Simulation summary

## rearranged OH-terminated amorphous InGaZnO₄ with 3.4 OH/nm² replaced by F, removal of one surface atom as ZnF2(g), in-plane supercell area: 1.16 nm2
rev-vdW-DF2//r²SCAN+rVV10 results
remark: not checked against measurements; an upper bound; one patch of a glass that a learned potential made
removal energy (at the easiest site found, with any ligands taken from the surface): 3.58 eV

## initially bare Ir(100), after adsorbing 6.8 H per nm², removal of one surface atom as Ir(g), 1.18 nm² cell
rev-vdW-DF2//r²SCAN+rVV10 results
remark: not checked against measurements; an upper bound
removal energy (at the easiest site found, with any ligands taken from the surface): 8.42 eV

## F/diamond(100), coverage 15.8 F nm⁻², adsorbed on the clean 2×1 reconstruction with symmetric dimers, removal of one surface atom as CF4(g), in-plane supercell area: 1.01 nm2
r²SCAN+rVV10 results
remark: not checked against measurements; an upper bound; r2SCAN+rVV10's magnetism here may be an artefact
removal energy (at the easiest site found, with any ligands taken from the surface): 7.12 eV

## bixbyite-type Y₂O₃(111) with 4.6 HCl per nm² adsorbed on the clean surface, removal of one surface atom as YCl3(g), in-plane supercell area: 1.94 nm2
r²SCAN+rVV10 results
remark: not checked against measurements; a rebuilt layer, which a real surface needn't reach; an upper bound
removal energy (at the easiest site found, with any ligands taken from the surface): 6.86 eV

## rearranged form of amorphous Si3N4 with F and NH, after replacing 2.6 N per nm² by 3 F each, removal of one surface atom as SiF4(g), in-plane supercell area: 1.16 nm2
RPBE//r²SCAN+rVV10 results
remark: not checked against measurements; a rebuilt layer, which a real surface needn't reach; an upper bound; one patch of a glass that a learned potential made
removal energy (at the easiest site found, with any ligands taken from the surface): 1.65 eV

## initially unpassivated NiAl(110) with fluorine adsorbed to an areal density of 17.3 atoms/nm², removal of one surface atom as AlF3(g), in-plane supercell area: 0.92 nm2
r²SCAN+rVV10 results
remark: not checked against measurements; a rebuilt layer, which a real surface needn't reach; an upper bound
removal energy (at the easiest site found, with any ligands taken from the surface): 3.11 eV

## Si0.5Ge0.5(100)-(2×1), with one H on each dimer atom, after replacing 4.9 H per nm² by Cl, removal of one surface atom as SiCl(g), 1.23 nm² cell
r²SCAN+rVV10 results
remark: not checked against measurements; an upper bound; one random arrangement of the alloy
removal energy (at the easiest site found, with any ligands taken from the surface): 5.62 eV

## originally adsorbate-free NiSi(010) (space group setting Pnma, shortest cell edge b) after an uptake of 14.2 H atoms/nm², removal of one surface atom as SiH4(g), in-plane supercell area: 1.13 nm2
RPBE//r²SCAN+rVV10 results
remark: not checked against measurements; a rebuilt layer, which a real surface needn't reach; an upper bound; the starting surface has a lower form
removal energy (at the easiest site found, with any ligands taken from the surface): 1.51 eV

## initially unpassivated InP(110) with chlorine adsorbed to an areal density of 10.9 atoms/nm², removal of one surface atom as InCl2(g), in-plane supercell area: 1.47 nm2
HSE06//r²SCAN+rVV10 results
remark: not checked against measurements; a rebuilt layer, which a real surface needn't reach; an upper bound
removal energy (at the easiest site found, with any ligands taken from the surface): 2.41 eV

## Si(111)(2×2) + 7.8 H/nm², adsorbed on the bare adatom–rest-atom surface, removal of one surface atom as SiH2(g), in-plane supercell area: 1.53 nm2
HSE06//r²SCAN+rVV10 results
remark: not checked against measurements; a rebuilt layer, which a real surface needn't reach; an upper bound
removal energy (at the easiest site found, with any ligands taken from the surface): 4.66 eV

## AlN(101̄0) slab with 4.3 HBr per nm² adsorbed on its originally bare surface, removal of one surface atom as NH3(g), in-plane supercell area: 0.93 nm2
RPBE//r²SCAN+rVV10 results
remark: not checked against measurements; an upper bound
removal energy (at the easiest site found, with any ligands taken from the surface): 4.83 eV

## O/Ge(100), coverage 3.1 O nm⁻², adsorbed on the clean p(2×2) buckled-dimer reconstruction, removal of one surface atom as Ge(g), in-plane supercell area: 1.28 nm2
RPBE//r²SCAN+rVV10 results
remark: not checked against measurements; a rebuilt layer, which a real surface needn't reach; an upper bound
removal energy (at the easiest site found, with any ligands taken from the surface): 3.40 eV

## initially bare Cu(110), after adsorbing 22.3 O per nm², removal of one surface atom as Cu(g), 0.72 nm² cell
r²SCAN+rVV10 results
remark: not checked against measurements; a rebuilt layer, which a real surface needn't reach; an upper bound; r2SCAN+rVV10's magnetism here may be an artefact
removal energy (at the easiest site found, with any ligands taken from the surface): 4.75 eV

## adsorbate-free Al(100), removal of one surface atom as Al(g), in-plane supercell area: 1.27 nm2
r²SCAN+rVV10 results
remark: not checked against measurements; an upper bound
removal energy (at the easiest site found, with any ligands taken from the surface): 4.15 eV

## initially unpassivated ruthenium (101̄0) surface with oxygen adsorbed to an areal density of 4.4 atoms/nm², removal of one surface atom as RuO3(g), in-plane supercell area: 0.92 nm2
rev-vdW-DF2//r²SCAN+rVV10 results
remark: not checked against measurements; an upper bound; r2SCAN+rVV10's magnetism here may be an artefact
removal energy (at the easiest site found, with any ligands taken from the surface): 8.66 eV

## initially bare RuAl(110), after adsorbing 12.0 F per nm², removal of one surface atom as AlF3(g), 1.00 nm² cell
RPBE//r²SCAN+rVV10 results
remark: not checked against measurements; a rebuilt layer, which a real surface needn't reach; an upper bound; r2SCAN+rVV10's magnetism here may be an artefact
removal energy (at the easiest site found, with any ligands taken from the surface): 1.99 eV

## initially bare a-Al₂O₃ with 7.2 HF adsorbed per nm², removal of one surface atom as H2O(g), in-plane supercell area: 1.11 nm2
r²SCAN+rVV10 results
remark: not checked against measurements; a rebuilt layer, which a real surface needn't reach; an upper bound; one patch of a glass that a learned potential made
removal energy (at the easiest site found, with any ligands taken from the surface): 2.28 eV

## initially bare TiN(111), ending in Ti, after replacing 6.5 N per nm² by 3 Cl each, removal of one surface atom as TiCl4(g), in-plane supercell area: 0.93 nm2
rev-vdW-DF2//r²SCAN+rVV10 results
remark: not checked against measurements; a rebuilt layer, which a real surface needn't reach; an upper bound; r2SCAN+rVV10's magnetism here may be an artefact; the slab may be too thin
removal energy (at the easiest site found, with any ligands taken from the surface): 2.36 eV

## hydroxylated anatase TiO₂(001) with 4.7 terminal OH/nm² after adsorption of 6.2 HF/nm², removal of one surface atom as TiF4(g), in-plane supercell area: 1.28 nm2
r²SCAN+rVV10 results
remark: not checked against measurements; a rebuilt layer, which a real surface needn't reach; an upper bound
removal energy (at the easiest site found, with any ligands taken from the surface): 3.90 eV

## reconstruction of the clean β-phase Ga₂O₃ (010) face, after HBr adsorption (5.1 molecules nm⁻²), removal of one surface atom as H2O(g), in-plane supercell area: 1.37 nm2
RPBE//r²SCAN+rVV10 results
remark: not checked against measurements; a rebuilt layer, which a real surface needn't reach; an upper bound
removal energy (at the easiest site found, with any ligands taken from the surface): 1.19 eV

## initially unpassivated nickel (111) surface with sulfur adsorbed to an areal density of 6.4 atoms/nm², removal of one surface atom as Ni(g), in-plane supercell area: 0.62 nm2
rev-vdW-DF2//r²SCAN+rVV10 results
remark: not checked against measurements; an upper bound; its electronic state is in doubt
removal energy (at the easiest site found, with any ligands taken from the surface): 5.53 eV

## GaN(101̄0) slab with 9.1 HCl per nm² adsorbed on its originally bare surface, removal of one surface atom as NH3(g), in-plane supercell area: 0.99 nm2
RPBE//r²SCAN+rVV10 results
remark: not checked against measurements; a rebuilt layer, which a real surface needn't reach; an upper bound
removal energy (at the easiest site found, with any ligands taken from the surface): -0.13 eV

## fluorinated rutile SnO2(110), with 4.7 terminal F and 4.7 bridging F per nm², after adsorbing 6.2 HF per nm², removal of one surface atom as SnF4(g), 1.29 nm² cell
r²SCAN+rVV10 results
remark: not checked against measurements; a rebuilt layer, which a real surface needn't reach; an upper bound; sensitive to the slab's thickness
removal energy (at the easiest site found, with any ligands taken from the surface): 2.94 eV

## structurally rearranged fluorine-bearing amorphous SiO₂ that has adsorbed 1.4 HF molecules per square nanometer, removal of one surface atom as H2O(g), in-plane supercell area: 1.45 nm2
rev-vdW-DF2//r²SCAN+rVV10 results
remark: not checked against measurements; a rebuilt layer, which a real surface needn't reach; an upper bound; one patch of a glass that a learned potential made
removal energy (at the easiest site found, with any ligands taken from the surface): 5.43 eV

## hydroxylated bixbyite In2O3(111), with 3.4 bridging OH per nm², after replacing 2.3 OH per nm² by Cl, removal of one surface atom as InCl3(g), 1.78 nm² cell
RPBE//r²SCAN+rVV10 results
remark: not checked against measurements; an upper bound
removal energy (at the easiest site found, with any ligands taken from the surface): 5.67 eV

## hydroxyl-terminated m-HfO₂ (1̄11), 2.3 terminal plus 2.3 bridging OH per nm², at a HF coverage of 4.6 per nm², removal of one surface atom as H2O(g), in-plane supercell area: 1.31 nm2
HSE06//r²SCAN+rVV10 results
remark: not checked against measurements; a rebuilt layer, which a real surface needn't reach; an upper bound
removal energy (at the easiest site found, with any ligands taken from the surface): 1.02 eV

## initially unpassivated rhodium (111) surface with hydrogen adsorbed to an areal density of 12.1 atoms/nm², removal of one surface atom as Rh(g), in-plane supercell area: 0.75 nm2
r²SCAN+rVV10 results
remark: not checked against measurements; an upper bound; its electronic state is in doubt; r2SCAN+rVV10's magnetism here may be an artefact
removal energy (at the easiest site found, with any ligands taken from the surface): 7.05 eV

## initially unpassivated tungsten (110) surface with oxygen adsorbed to an areal density of 14.2 atoms/nm², removal of one surface atom as W(g), in-plane supercell area: 0.85 nm2
r²SCAN+rVV10 results
remark: not checked against measurements; an upper bound
removal energy (at the easiest site found, with any ligands taken from the surface): 11.26 eV

## hydroxylated m-ZrO₂(1̄11) (4.5 bridging OH/nm²) after adsorption of 4.5 HF/nm², removal of one surface atom as ZrF4(g), in-plane supercell area: 1.33 nm2
r²SCAN+rVV10 results
remark: not checked against measurements; a rebuilt layer, which a real surface needn't reach; an upper bound
removal energy (at the easiest site found, with any ligands taken from the surface): 6.79 eV